Compound  Symmetry  Functional  Atomic volume [Å³/atom]
InBP2  R3m  PET-OMat-S (machine-learned potential)  18.3